LiAgGa2S4 in I-4
functional: optB88-vdW
cell volume per atom: 21.1 Å³/atom

Hf3V2Se9Te in P3m1, neutral Hf-on-vanadium antisite defect (Hf(V)) (next to 3 Se and 3 Te), 45-atom host supercell, chemical potentials taken from the elemental phases
functional: rVV10
remark: doubtful
energy of formation: -1.67 eV

Sr3CaS4 in P4/mmm, Se substituting for S (next to 6 Sr), 1 in 16
functional: DD-r2SCANH
calculated largest gap near E_F: 4.250 eV
calculated ε(lowest unoccupied) − ε(highest occupied): 4.250 eV

NbNiCuAl in I-4m2
functional: BEEF-vdW
calculated energy gap: 0.00 eV

Au5Sn in R32, Pb substitutional on Au (PbAu) (next to 9 Au and 3 Sn), 1 in every 20 substituted
functional: DFT-PBEsol
remark: doubtful
ΔE_sub: 0.56 eV

Mg2Ga5 in I4/mmm, neutral Mg-on-Ga antisite defect (MgGa) (9-fold site), 28-atom host supercell
functional: DFT-PBEsol
mean outward relaxation of the nearest neighbours around the defect: 0.026 Å
maximum host-atom displacement: 0.269 Å

Pb5SnS5Te in P3m1
functional: r2SCAN+rVV10
length of lattice vector a: 4.129 Å
unit cell dimension c: 22.89 Å

Sr2In3 in Fdd2, (100) facet, film thickness 11.3 Å
functional: DFT-r2SCAN
N(E) within ~0.2 eV of E_F: 0.617 states/eV per atom

MgCdZnTe3 in Cm, (010) facet, film thickness 6.7 Å
functional: DFT-PBEsol
surface formation energy: 0.33 J/m2

Rb4IrO4 in C2/m
functional: SOGGA
calculated largest gap near E_F: 0.322 eV
calculated ε(lowest unoccupied) − ε(highest occupied): 0.322 eV

Mo2SSe3 in Pmc21, sheet, 1 layer
functional: r2SCAN+D3(BJ)
remark: doubtful
E_vac − E_CBM: 4.23 eV

ilmenite-type magnesium titanate, Lu substitutional on Mg (LuMg), 1 in every 8 substituted
functional: PBEsol+DMFT
remark: doubtful: differences from other cells or methods may come from unequal k-meshes, smearings or other settings
maximum long-time d-shell magnetic moment in the paramagnetic phase: 0.804 μB
maximum short-time (τ = 0) d-shell moment: 1.370 μB

In2Al in Fddd, (010) surface, 4.8 Å film
functional: DFT-PBEsol
calculated energy gap: 0.00 eV

filled skutterudite BaPt4Ge12, Al substitutional on Ge (AlGe), with 4.17% aluminum
functional: r2SCAN-L
N(E) within ~0.4 eV of E_F: 0.487 states/eV per atom

Pd2Te3 in R-3m, (11-20) facet, film thickness 8.1 Å
functional: DFT-PBEsol
surface formation energy: 0.73 J/m2

SrZn2InGa in I4mm, (100) surface, 6.6 Å film
functional: DFT-PBEsol
remark: doubtful
N(E) within ~0.2 eV of E_F: 0.487 states/eV per atom

FePSe in P2_1/c, Pb substitutional on P (PbP), 1 in every 12 substituted
functional: DFT-PBEsol
calculated largest gap near E_F: 0.245 eV
calculated ε(lowest unoccupied) − ε(highest occupied): 0.000 eV

Zr3TiVGe3 in P-31m, Sb substitutional on Ge (Sb(Ge)), 1 in every 12 substituted
functional: MS-PBEl
remark: doubtful: it includes the strain energy of another functional's geometry
ΔE_sub: 0.57 eV

ordered InSe0.75S0.25, Ga substitutional on In (GaIn) (site 1 of 4) in a sheet, with 12.5% gallium
functional: DFT-PBEsol
E_vac − E_VBM: 6.08 eV

β-Ti3Au in Pm-3n, Ni substituting for Ti, 1 in 24
functional: DFT-HSE06
N(E) within ~0.4 eV of E_F: 0.583 states/eV per atom

CaLaO4 in Cm
functional: DFT-r2SCAN
N(E) within ~0.2 eV of E_F: 1.011 states/eV per atom

Sc5Ru4Au in P4/mmm, (110) facet, film thickness 9.1 Å
functional: DFT (LDA)
WF: 3.81 eV

Ga6AlAsSb6 in Imm2, Sn substitutional on Sb (SnSb) (site 3 of 3), 1 in every 12 substituted
functional: PET-MAD-S 1.6 (machine-learned potential)
ΔE_sub: 0.91 eV

A15 niobium-germanium, Ni substitutional on Ge (NiGe), 1 in every 8 substituted
functional: DFT-r2SCAN
N(E) within ~0.4 eV of E_F: 1.032 states/eV per atom

Cu2HgGeSe2Te2 in Fmm2, (110) surface, 11.9 Å film
functional: DFT-HSE06
remark: doubtful: it includes the strain energy of another functional's geometry
surface formation energy: 0.45 J/m2

HgCd2 in I4/mmm
functional: DFT-HSE06
calculated energy gap: 0.00 eV

TiTaC2 in R-3m, Mn substitutional on Ta (MnTa) (site 1 of 2), with 25% manganese
functional: rev-vdW-DF2
N(E) within ~0.4 eV of E_F: 0.292 states/eV per atom
spin polarisation of the electronic states near the Fermi level: -10.94 %
total spin magnetic moment of the cell: 2.063 μB
maximum site-projected spin moment: 2.060 μB

SrPuO4 in R-3m, (11-20) facet, film thickness 3.9 Å
functional: DFT-PBEsol
E_vac − E_CBM: 3.48 eV

SrAuAg in P-6m2, (11-20) surface, 11.8 Å film
functional: DFT (LDA)
remark: doubtful
N(E) within ~0.2 eV of E_F: 0.268 states/eV per atom

La2ZrRh4Sb3 in P-4m2, neutral vacant Sb site (VSb) (4-fold site), 30-atom host supercell
functional: DFT-PBEsol
N(E) within ~0.4 eV of E_F: 0.714 states/eV per atom

La5Ir2Sb in Fmmm
functional: DFT-PBEsol
N(E) within ~0.4 eV of E_F: 0.918 states/eV per atom

Mg3RuZn8 in P3m1
functional: SOGGA
N(E) within ~0.4 eV of E_F: 0.247 states/eV per atom